DFT results

Crystal & System & Method & Minimum Sn-Ni internuclear distance [Å] & Minimum Sn-Al internuclear distance [Å] & Additional expansion perpendicular to the boundary plane vs. the clean boundary [Å] \\
\hline
CsCl-type NiAl bicrystal with Sn-for-Al substitution at its Σ5 (310)[001] symmetric tilt boundary & 1.29 solute atoms per nm² & r²SCAN & 2.65 & 2.92 & 0.05 \\